Calculated properties

Within r²SCAN+rVV10, rhombohedral ZnInPS (R3m) is found to have a r2SCAN-BTE κ_l ∥ a at 300 K of 14.68 W m-1 K-1, a κ_ph(300 K) parallel to b from the Peierls–Boltzmann equation at the r²SCAN level of 14.68 W m-1 K-1, a c-axis lattice thermal conductivity at 300 K from the Boltzmann transport equation with r2SCAN of 17.05 W m-1 K-1, a mean free path above which phonons carry half of the heat at 300 K (Boltzmann transport, r²SCAN) of 184.4 nm, an isotopically pure average lattice thermal conductivity at 300 K (r2SCAN, BTE) of 15.73 W m-1 K-1 and a r2SCAN BTE 4ph share of heat-carrying phonon scattering at T = 300 K of 16.4 %. rhombohedral Ni3WO6 (R-3) was studied in r²SCAN+U, where its shear modulus equals 66 GPa and its modulus of elasticity equals 175 GPa. orthorhombic TaNiB2 (Pnma) was studied in r²SCAN, where its density ρ equals 11.46 g cm⁻³, its signed distance to the hull of all other phases (positive above) equals -49 meV per atom, its cohesion energy equals 6.92 eV atom⁻¹ and its electronic DOS g(E_F) equals 0.21 per eV per atom. Measurements on TaNiB2 (phase not stated) find a density of 10.1 g/cm³. Within r²SCAN+rVV10, tetragonal AgCdInSe3 (I-42d) is found to have a ΔH_f of -0.57 eV atom⁻¹. The (112) surface plane of double perovskite strontium nickel tungstate (I4/m) was studied in r²SCAN+U, where its γ_surf equals 1.25 J m-2. Within r²SCAN, orthorhombic LaCuZn (Imma) is found to have a ΔH_f of -0.18 eV atom⁻¹. tetragonal In2GeTe (I-42d) was studied in G₀W₀@r²SCAN, with spin-orbit coupling where it matters, at 300 K, where its electron DOS effective mass (G0W0) equals 0.03 m0. Mg2MnF6 (P42/mnm) was studied in r²SCAN+U, where its density ρ equals 3.46 g cm⁻³ and its signed distance to the hull of all other phases (positive above) equals 7 meV per atom. Within r²SCAN+rVV10, Dy4S3 (R-3m) is found to have a ΔH_f of -1.97 eV atom⁻¹. The (151) surface of Mg3NiRh2 (Cmmm) (no spin) was studied in GGA-PBEsol, where its γ_surf equals 1.71 J m-2. tetragonal Cu8Si (I4/mmm) was studied in optB86b-vdW, where its average volume per atom equals 11.8 Å^3/atom. Within r²SCAN, the (30-32) surface of CaLa2Cu6 (P6/mmm) is found to have a work function Φ of 3.04 eV. Within r²SCAN, tetragonal BaTiN2 (P4/nmm) is found to have a ΔH_f of -1.52 eV atom⁻¹. Pd7Te (Fm-3m) was studied in r²SCAN, for the best-conducting or the mean polarisation (remark: above a zero of ε1 at 0.76 eV that is too damped to count), where its E_pl of the lowest plasmon mode (best-conducting or average polarization) equals 20.73 eV. Within r²SCAN, the (001) surface of KGaSb4 (Pnma) (remark: may be polar) is found to have a γ_surf of 0.44 J m-2. Co3Zn5 (Cmmm) was studied in r²SCAN, where its ΔH_f equals 0.00 eV atom⁻¹.